Simulation summary

1. NiSe, slab cut parallel to the (110) plane, with a thickness of about 9 Å: BLYP computed band gap 0.00 eV
2. Y3Sc7, slab cut parallel to the (100) plane, thickness ≈ 8 Å, indexed as {110} in the underlying cubic cell, Ti substituted for the outermost Sc: DFT (PBEsol) mean distance to the nearest neighbour 3.076 Å, height between the outermost atoms 6.540 Å, distance from a replaced site to the nearest atom of the rest of the film 2.871 Å
3. Y2Rh3Si (space group R-3m): DFT (r2SCAN) density of states within about 0.4 eV of the Fermi level 0.482 states/eV per atom
4. CsAgAu2Se2 (space group C2/m), neutral vacant Ag site (VAg), 36-atom supercell, elemental reference states: DFT (r2SCAN) formation energy 1.02 eV
5. SrMgAu2Ga2 (space group P-3m1): DFT (r2SCAN) volume 21.4 Å³/atom
6. Ta3NbC (space group C2/m): PET-OMat-S (machine-learned potential) formation energy -0.30 eV/atom
7. Sr2Ca2Zn3 (space group R-3m), (10-11) facet, thickness t = 8.9 Å: DFT (r2SCAN) density of states within about 0.2 eV of the Fermi level 0.639 states/eV per atom
8. CsPdTe (space group C2/m), (010) facet, thickness t = 9.1 Å: DFT (r2SCAN) surface energy 0.58 J/m2
9. Ru6RhAl7 (space group P4/mmm), Mn substituting for Ru (MnRu) (site 3 of 3), 16.7% Mn doping: PBEsol+DMFT largest lasting moment of a d shell in the paramagnet 2.479 μB, largest instantaneous moment of a d shell 2.902 μB
10. Pd3In (space group Pm-3m), (311) facet, thickness t = 7.2 Å: DFT (r2SCAN) mean distance to the nearest neighbour 2.723 Å, distance between the film's outermost nuclei 5.852 Å, shortest distance between two atoms 2.691 Å
11. CuWO3F2 (space group P21/m), Ag substituting for Cu, 1 in 4: AK13 (remark: doubtful) net spin moment of the cell 0.000 μB, largest spin moment on one atom 0.734 μB
12. VSbO5 (space group C2/c), neutral vacant vanadium site (Va_V), 28-atom supercell, elemental reference states: DFT (PBEsol) formation energy 13.22 eV
13. Ni4ZnO5, (001) film, about 7 Å thick ({110} on the underlying cubic axes), with Co for the outermost Ni: hybrid DFT (HSE06) (remark: doubtful) computed band gap 1.16 eV
14. Fe2Co3, slab cut parallel to the (0001) plane, thickness ≈ 10 Å, indexed as {111} in the underlying cubic cell, Ru substituted for the outermost Fe: PBEsol+SOC work function 5.33 eV
15. Ta2N (space group P-31m), Mo substituting for Ta, 1 in 18: r²SCAN+SOC substitution energy 1.08 eV
16. NaMgIrH6 (space group F-43m): hybrid DFT (HSE06) computed widest gap near the Fermi level 4.662 eV, computed gap between filled and empty levels 4.662 eV